First-principles data

AM05 run on fcc iridium, uniaxially strained by +2.4% along [001] finished: ρλ figure of merit for basal-plane transport = 3.800 10⁻¹⁶ Ω m², ρλ along the c-axis = 3.564 10⁻¹⁶ Ω m²
DFT (PBEsol) run on hexagonal VNbN2 in #187 finished: ρλ figure of merit for basal-plane transport = 20.02 10⁻¹⁶ Ω m², ρλ along the c-axis = 15.47 10⁻¹⁶ Ω m²
DFT (PBEsol) run on tetragonal RuCoNiAl3 in #99 finished: ρλ figure of merit for basal-plane transport = 12.89 10⁻¹⁶ Ω m², ρλ along the c-axis = 25.81 10⁻¹⁶ Ω m², polycrystalline Poisson's ratio ν (Hill average) = 0.256, isotropic aggregate V_P = 7.053 km/s, polycrystalline transverse sound velocity = 4.038 km/s, elastic Debye temperature θ_D = 581.5 K
DFT (PBEsol) run on NiCu3 in P-6m2 finished: ρλ figure of merit for basal-plane transport = 6.136 10⁻¹⁶ Ω m², ρλ along the c-axis = 11.25 10⁻¹⁶ Ω m²
DFT (r2SCAN) run on tetragonal Ti2CuAl in #139 finished: ρλ figure of merit for basal-plane transport = 6.439 10⁻¹⁶ Ω m², ρλ along the c-axis = 10.05 10⁻¹⁶ Ω m²
DFT (PBEsol) run on InAuPdSb in P3m1, on the lattice of InAuCuSb finished: ρλ figure of merit for basal-plane transport = 10.00 10⁻¹⁶ Ω m², ρλ along the c-axis = 17.93 10⁻¹⁶ Ω m²
DFT (PBEsol) run on white tin (elemental tin), biaxially strained by -1.6% in the (001) plane finished: ρλ figure of merit for basal-plane transport = 7.989 10⁻¹⁶ Ω m², ρλ along the c-axis = 9.233 10⁻¹⁶ Ω m², strain energy = 5.663 meV atom⁻¹, average in-plane stress (tensile positive) = -2.297 GPa
DFT (PBEsol) run on fluorite-type lanthanum dihydride in #225, (001) plane strained biaxially by +3%, remaining dimensions unchanged finished: ρλ figure of merit for basal-plane transport = 17.90 10⁻¹⁶ Ω m², ρλ along the c-axis = 16.93 10⁻¹⁶ Ω m², strain energy = 11.32 meV atom⁻¹, average in-plane stress (tensile positive) = 3.933 GPa
DFT (r2SCAN) run on hcp Mg in P63/mmc, at 6 GPa finished: ρλ figure of merit for basal-plane transport = 10.81 10⁻¹⁶ Ω m², ρλ along the c-axis = 9.636 10⁻¹⁶ Ω m²
DFT (PBEsol) run on rhombohedral Ga2PAs in #166 finished: ρλ figure of merit for basal-plane transport = 8.201 10⁻¹⁶ Ω m², ρλ along the c-axis = 8.468 10⁻¹⁶ Ω m²
DFT (PBEsol) run on tetragonal HfTa2C3 in #139 finished: ρλ figure of merit for basal-plane transport = 9.373 10⁻¹⁶ Ω m², ρλ along the c-axis = 8.697 10⁻¹⁶ Ω m², polycrystalline Poisson's ratio ν (Hill average) = 0.211, isotropic aggregate V_P = 6.579 km/s, polycrystalline transverse sound velocity = 3.982 km/s, elastic Debye temperature θ_D = 583.8 K
DFT (r2SCAN) run on tetragonal Ta2NbC3 in #139 finished: ρλ figure of merit for basal-plane transport = 6.838 10⁻¹⁶ Ω m², ρλ along the c-axis = 21.53 10⁻¹⁶ Ω m², polycrystalline Poisson's ratio ν (Hill average) = 0.209, isotropic aggregate V_P = 7.283 km/s, polycrystalline transverse sound velocity = 4.416 km/s, elastic Debye temperature θ_D = 650.2 K
DFT (r2SCAN) run on trigonal TaNbC in #164, 2/2 SL finished: ρλ figure of merit for basal-plane transport = 24.07 10⁻¹⁶ Ω m², ρλ along the c-axis = 22.60 10⁻¹⁶ Ω m², polycrystalline Poisson's ratio ν (Hill average) = 0.277, isotropic aggregate V_P = 6.153 km/s, polycrystalline transverse sound velocity = 3.418 km/s, elastic Debye temperature θ_D = 470.6 K
DFT (PBEsol) run on breithauptite (nickel monoantimonide) finished: ρλ figure of merit for basal-plane transport = 9.508 10⁻¹⁶ Ω m², ρλ along the c-axis = 10.20 10⁻¹⁶ Ω m²
DFT (PBEsol) run on Hf2CN in P4/mmm finished: ρλ figure of merit for basal-plane transport = 11.45 10⁻¹⁶ Ω m², ρλ along the c-axis = 10.45 10⁻¹⁶ Ω m²
DFT (r2SCAN) run on α-diplatinum silicide, biaxially strained by -1.5% in the (001) plane finished: ρλ figure of merit for basal-plane transport = 16.43 10⁻¹⁶ Ω m², ρλ along the c-axis = 6.484 10⁻¹⁶ Ω m², strain energy = 8.782 meV atom⁻¹, average in-plane stress (tensile positive) = -6.022 GPa
DFT (PBEsol) run on face-centered cubic palladium, biaxially strained by -1% in the (001) plane finished: ρλ figure of merit for basal-plane transport = 3.978 10⁻¹⁶ Ω m², ρλ along the c-axis = 3.991 10⁻¹⁶ Ω m², strain energy = 1.557 meV atom⁻¹, average in-plane stress (tensile positive) = -1.702 GPa
LDA (VWN) run on hexagonal IrCu in #187 finished: ρλ figure of merit for basal-plane transport = 5.886 10⁻¹⁶ Ω m², ρλ along the c-axis = 7.806 10⁻¹⁶ Ω m²
DFT (PBEsol) run on MoSi2-type Ti2Pd in #139, biaxially strained by -1.5% in the (001) plane finished: ρλ figure of merit for basal-plane transport = 10.47 10⁻¹⁶ Ω m², ρλ along the c-axis = 11.99 10⁻¹⁶ Ω m², strain energy = 3.987 meV atom⁻¹, average in-plane stress (tensile positive) = -2.395 GPa
DFT (r2SCAN) run on gamma-titanium monoaluminide finished: ρλ figure of merit for basal-plane transport = 8.552 10⁻¹⁶ Ω m², ρλ along the c-axis = 10.91 10⁻¹⁶ Ω m²
DFT (r2SCAN) run on trigonal CoCuAl3 in #156 finished: ρλ figure of merit for basal-plane transport = 13.06 10⁻¹⁶ Ω m², ρλ along the c-axis = 24.75 10⁻¹⁶ Ω m², polycrystalline Poisson's ratio ν (Hill average) = 0.220, isotropic aggregate V_P = 7.323 km/s, polycrystalline transverse sound velocity = 4.389 km/s, elastic Debye temperature θ_D = 601.8 K
DFT (r2SCAN) run on cubic elemental tantalum (Ta) in #229, biaxially strained by +2% in the (001) plane finished: ρλ figure of merit for basal-plane transport = 4.622 10⁻¹⁶ Ω m², ρλ along the c-axis = 4.104 10⁻¹⁶ Ω m², strain energy = 10.08 meV atom⁻¹, average in-plane stress (tensile positive) = 4.429 GPa
rev-vdW-DF2 run on body-centered cubic metallic lithium, biaxially strained by +1.6% in the (001) plane finished: ρλ figure of merit for basal-plane transport = 9.423 10⁻¹⁶ Ω m², ρλ along the c-axis = 9.322 10⁻¹⁶ Ω m², strain energy = -0.411 meV atom⁻¹, average in-plane stress (tensile positive) = -0.091 GPa
DFT (r2SCAN) run on alpha-yttrium dicarbide, at a pressure of 6 GPa finished: ρλ figure of merit for basal-plane transport = 11.94 10⁻¹⁶ Ω m², ρλ along the c-axis = 7.854 10⁻¹⁶ Ω m²
DFT (PBEsol) run on AlIrAgCu in P3m1, on the lattice of RuIrAgCu finished: ρλ figure of merit for basal-plane transport = 9.534 10⁻¹⁶ Ω m², ρλ along the c-axis = 10.09 10⁻¹⁶ Ω m²
DFT (r2SCAN) run on omega-phase titanium finished: ρλ figure of merit for basal-plane transport = 18.75 10⁻¹⁶ Ω m², ρλ along the c-axis = 21.21 10⁻¹⁶ Ω m²
BLYP run on CsCl-type cobalt monoaluminide, biaxially strained by +2.25% in the (111) plane finished: ρλ figure of merit for basal-plane transport = 16.82 10⁻¹⁶ Ω m², ρλ along the c-axis = 17.70 10⁻¹⁶ Ω m², strain energy = 12.69 meV atom⁻¹, average in-plane stress (tensile positive) = 7.336 GPa
DFT (r2SCAN) run on AlB2-type scandium diboride, at a pressure of 6 GPa finished: ρλ figure of merit for basal-plane transport = 9.707 10⁻¹⁶ Ω m², ρλ along the c-axis = 11.87 10⁻¹⁶ Ω m²
DFT (PBEsol) run on trigonal Hf2VCN2 in #156 finished: ρλ figure of merit for basal-plane transport = 9.683 10⁻¹⁶ Ω m², ρλ along the c-axis = 18.99 10⁻¹⁶ Ω m², polycrystalline Poisson's ratio ν (Hill average) = 0.228, isotropic aggregate V_P = 6.608 km/s, polycrystalline transverse sound velocity = 3.923 km/s, elastic Debye temperature θ_D = 587.4 K
DFT (r2SCAN) run on rock-salt hafnium(III) nitride in #225, biaxially strained by +3% in the (001) plane finished: ρλ figure of merit for basal-plane transport = 7.047 10⁻¹⁶ Ω m², ρλ along the c-axis = 6.438 10⁻¹⁶ Ω m², strain energy = 39.00 meV atom⁻¹, average in-plane stress (tensile positive) = 16.81 GPa
DFT (r2SCAN) run on rhombohedral MoVC2 in #166 finished: ρλ figure of merit for basal-plane transport = 6.101 10⁻¹⁶ Ω m², ρλ along the c-axis = 6.149 10⁻¹⁶ Ω m²
DFT (PBEsol) run on hexagonal InAg2Sb in #187 finished: ρλ figure of merit for basal-plane transport = 11.21 10⁻¹⁶ Ω m², ρλ along the c-axis = 16.16 10⁻¹⁶ Ω m²